DFT results

According to LAK + Landauer transport, the S impurity in a Σ5(001) twist boundary of FCC Cu (substituting for Cu, 3.13 solute atoms per nm²) (remark: the same calculation in r2SCAN missed its lab check on pure metals' clean boundaries; the solute changed the boundary's structure; may not be converged) has an excess specific resistance relative to the clean boundary of 0.541 fΩ m², an area-specific resistance of 0.697 fΩ m², a R̄ of 43.5 % and a Landauer conductance per unit area of 0.6233 ×10¹⁵ S/m².

According to PBEsol + Landauer transport, O at the asymmetric 70° grain boundary (10 -6 -4 1)/(8 -6 -2 -9) in hcp Ru (lowest arrangement found, 3.97 solute atoms per nm²) (remark: the same calculation in r2SCAN missed its lab check on pure metals' clean boundaries; the solute changed the boundary's structure; a lower structure may exist) has an excess specific resistance relative to the clean boundary of 0.115 fΩ m², an area-specific resistance of 0.877 fΩ m², a ⟨R⟩ for electrons impinging from the (10 -6 -4 1) grain of 55.2 %, a ⟨R⟩ for electrons impinging from the (8 -6 -2 -9) grain of 60.7 % and a Landauer conductance per unit area of 0.6605 ×10¹⁵ S/m².

At the r²SCAN + Landauer transport level, the bcc-Mo asymmetric 52.2° Σ75 (3 -4 0)/(2 -11 10) grain boundary with S impurities (lowest arrangement found, 1.34 solute atoms per nm²) (remark: this method missed its lab check on pure metals' clean boundaries) shows an excess specific resistance relative to the clean boundary of 0.060 fΩ m², an area-specific resistance of 1.00 fΩ m², a ⟨R⟩ for electrons impinging from the (3 -4 0) grain of 54.5 %, a ⟨R⟩ for electrons impinging from the (2 -11 10) grain of 53.8 % and a Landauer conductance per unit area of 0.5396 ×10¹⁵ S/m².

According to PBEsol + Landauer transport, interstitial F at the Σ3 (111)[1-10] symmetric tilt grain boundary in CsCl-type NiAl (3.52 solute atoms per nm²) (remark: the same calculation in r2SCAN missed its lab check on pure metals' clean boundaries; the solute changed the boundary's structure; may not be converged) has an excess specific resistance relative to the clean boundary of 0.502 fΩ m², an area-specific resistance of 1.18 fΩ m², a R̄ of 56.1 % and a Landauer conductance per unit area of 0.4752 ×10¹⁵ S/m².

According to r²SCAN + Landauer transport, N at the Σ5 (210)[001] symmetric tilt grain boundary of Ir (fcc) (interstitial, 6.05 solute atoms per nm²) (remark: this method missed its lab check on pure metals' clean boundaries; may not be converged) has an excess specific resistance relative to the clean boundary of 0.258 fΩ m², an area-specific resistance of 0.716 fΩ m², a R̄ of 59.5 % and a Landauer conductance per unit area of 0.8309 ×10¹⁵ S/m².

At the r²SCAN + Landauer transport level, P substituting for Sc at the Σ5 (210)[001] symmetric tilt grain boundary in L12 Al3Sc (2.68 solute atoms per nm²) (remark: this method missed its lab check on pure metals' clean boundaries; may not be converged) shows an excess specific resistance relative to the clean boundary of 0.37 fΩ m², an area-specific resistance of 1.91 fΩ m², a R̄ of 52.3 % and a Landauer conductance per unit area of 0.2742 ×10¹⁵ S/m².

At the r²SCAN + Landauer transport level, the aluminum-containing Σ = 7 (321)[-111] symmetrical tilt boundary in face-centred cubic Rh (substituting for Rh, 3.7 solute atoms per nm²) (remark: this method missed its lab check on pure metals' clean boundaries; the solute changed the boundary's structure; may not be converged) shows an excess specific resistance relative to the clean boundary of -0.008 fΩ m², an area-specific resistance of 0.495 fΩ m², a R̄ of 53.4 % and a Landauer conductance per unit area of 1.077 ×10¹⁵ S/m².

At the LAK + Landauer transport level, Ni substituting for Ru at the Σ5 (310)[001] symmetric tilt grain boundary in CsCl-type RuAl (1.18 solute atoms per nm²) (remark: the same calculation in r2SCAN missed its lab check on pure metals' clean boundaries; the solute hardly binds there; the solute's site lies off the boundary plane; may not be converged) shows an excess specific resistance relative to the clean boundary of 0.19 fΩ m², an area-specific resistance of 2.76 fΩ m², a R̄ of 78.2 % and a Landauer conductance per unit area of 0.2838 ×10¹⁵ S/m².